Calculated properties

* a-Ta2O5 with a surface OH coverage of 4.7 per nm², reaction O-H* + MoCl5 → O-MoCl4* + HCl at a full inhibitor layer of butanethiol (bound by BuSH + OH* → C4H9S* + H2O; 3.1 per nm²), 1.27 nm² surface unit cell: optB88-vdW//r2SCAN+rVV10 (remark: not checked against measurements; one patch of a glass that a learned potential made; other bonds change too; the reference layer relaxed to a lower form; the slab has a lower form) reaction energy (from the separated reactants to the adsorbed products) -0.21 eV, reaction energy (from the separated reactants to the separated products) -0.02 eV
* Heusler YPd2Pb [Fm-3m, #225], crystal structure from r2SCAN: PBEsol (remark: the lattice has imaginary phonons at 295 K in one or more functionals) product ρλ of resistivity and mean free path (constant mean free path) 13.1 ×10⁻¹⁶ Ω m²
* methylated amorphous SiO2 (a model of SiOCH), with 2.8 Si-CH3 and 1.4 OH per nm², reaction O-H* + SiPh(OMe)3 → O-SiPh(OMe)2* + MeOH (SiPh(OMe)3 = trimethoxy(phenyl)silane), 1.45 nm² cell: optB88-vdW//r2SCAN+rVV10 (remark: r2SCAN+rVV10 missed its lab check on barriers; one patch of a glass that a learned potential made; the slab may have a lower form) activation barrier (from the adsorbed state) 1.38 eV, transition-state energy (relative to the separated reactants) -0.05 eV
* polar o-HfO2 with 12.5% of the cations replaced by Ce, single-domain (111) epitaxial film at +2% in-plane biaxial strain, single Hf28Ce4O64 SQS, 1 ∥ long axis, 3 ∥ polarization defined relative to the fluorite phase: PBEsol (remark: not checked against measurements) elastic constant C44 78 GPa, elastic constant C55 61 GPa, elastic constant C66 98 GPa
* TS3 for Si–N cleavage in Si(NH2)3-NHSiH3 (Si3N4 cluster model) by HF2⁻ in water, 3 further explicit waters, etchant at 1 mol/L, associative path; at this point: H transfer: B3LYP-D4/C-PCM Si-N distance (bond to the leaving group) 2.019 Å, magnitude of the imaginary frequency 461 cm-1
* the gas-phase ion-pair formation e⁻ + HfBr(NMe2) → HfBr⁺ + NMe2⁻ + e⁻: CCSD(T)//ωB97X-D3(BJ) (remark: not checked against measurements; the spin-orbit correction may lower a closed shell slightly too much) thermochemical threshold energy at 0 K 10.71 eV
* Mg-doped monoclinic ZrO2 (P21/c) with Mg on 3.12% of cation sites and charge-compensating vacancies on 1.56% of O sites, Zr31MgO63 SQS supercell, one configuration, matched to the polar phase's (111) plane at -1% biaxial strain, own lowest-energy orientation: PBEsol (remark: not checked against measurements; the monoclinic phase is strongly distorted) mean static permittivity (at fixed strain) 26.1, static permittivity normal to the film (at fixed strain, with its long axis at about 55° to the film's normal, its twofold axis at about 55° to the film's normal and the normal within its acute angle) 24.7, mean optical permittivity 5.24, lowest principal static permittivity (at fixed strain) 18.7, middle principal static permittivity (at fixed strain) 24.8, highest principal static permittivity (at fixed strain) 34.8
* gaseous Ti(NCO)4⁺, doublet, cation of: tetrakis(isocyanato)titanium: ωB97X-D3(BJ) shortest Ti-N distance (center to ligand) 1.821 Å, longest Ti-N distance (center to ligand) 2.079 Å, smallest N-Ti-N angle 97 degrees, largest N-Ti-N angle 114 degrees
* dissociative electron attachment to gas-phase SbH2(NCO) yielding H⁻ and SbH(NCO): r2SCAN-D4//ωB97X-D3(BJ) (remark: not checked against measurements) thermochemical threshold energy at 0 K 1.94 eV
* cluster of 4 Ag atoms on a WSe2 monolayer, most stable of the structures adsorbed flat: r2SCAN+rVV10 (remark: the flat form may be barely stable, or a saddle) shortest Ag-Ag distance within the cluster 2.62 Å, shortest distance to a surface Se atom 2.73 Å, net Bader charge on the cluster 0.20 e, net Hirshfeld spin moment on the cluster 0.0 μB, adhesion energy against the free cluster frozen in this shape (positive if bound) 1.43 eV
* phosphosilicate glass with one P to eight Si (modelled as Si32P4O74), reaction Si-O + NH3 → Si-NH2 + H-O of one molecule with one Si-O bond, at one 1.65 Å bond picked for a low transition state, with the attacked Si bonded to 4 O, and the leaving O to 1 P and 1 Si at an angle of 153° to the bond: r2SCAN+rVV10 (remark: this method missed its lab check on reaction energies; the glass is a bond-switching model) free energy of reaction (each gas at 1 bar, 25 °C) 0.87 eV, free energy of reaction (each gas at 1 bar, 400 °C) 1.47 eV, free energy of reaction (each gas at 1 bar, 900 °C) 2.22 eV
* cubic RuTi [Pm-3m, #221], Mo diffusion by exchange with a vacancy, at a Ti lattice site with a paired Ti vacancy, rich limits bounded by the pure elements or by spontaneously forming vacancies, no competing compounds included: r2SCAN (remark: this method missed its lab check; diffusion in real samples may be far faster) activation energy of diffusion with equilibrium vacancies (Ru-rich) 5.10 eV, activation energy of diffusion with equilibrium vacancies (Ti-rich) 6.79 eV
* Cl-atom loss on electron ionization of gaseous NF2Cl (products: NF2⁺ + Cl + 2 e⁻): CCSD(T)//ωB97X-D3(BJ) (remark: not checked against measurements) thermochemical threshold energy at 0 K 13.04 eV
* amorphous InGaZnO4 of low density (4.75 g/cm³), O atom (neighbours Ga at 1.85 Å (which has 3 O), Ga at 1.88 Å (4 O), In at 2.27 Å (5 O); 2.92 Å from the defect) at an O vacancy (charge +1; the missing O was bonded to 2 Ga and 1 Zn; nearest metals Ga at 1.7 Å, Ga at 1.9 Å, Zn at 2.3 Å, Ga at 3.6 Å and In at 3.8 Å): LAK on r2SCAN geometries (remark: a learned potential made the glass; this form is never the stable one in HSE06) net s spin on the atom (in its PAW sphere) 0.005 electrons, net p spin on the atom (in its PAW sphere) 0.053 electrons
* N_O with added H near the a-HfO2/a-In3GaZn2O8 interface, in the amorphous In3GaZn2O8, 6.4 Å away from interface 1: HSE06 (remark: one site in one model; the passivant doesn't stay bonded at the defect) net spin moment (charge state +3) 1 μB, largest Hirshfeld spin of one atom, on N (charge state +3) 0.58 μB
* initially bare Cu(111), after adsorbing 9.1 I per nm², 0.66 nm² cell: r2SCAN+rVV10 (remark: a rebuilt layer, which a real surface needn't reach) mean Bader charge before the modification (surface Cu bonded to 1 I of the added atoms) -0.03 e, mean Bader charge after the modification (surface Cu bonded to 1 I of the added atoms) 0.10 e, mean length of the intact back bonds to Cu before the modification (surface Cu bonded to 1 I of the added atoms) 2.512 Å, mean length of the intact back bonds to Cu after the modification (surface Cu bonded to 1 I of the added atoms) 2.512 Å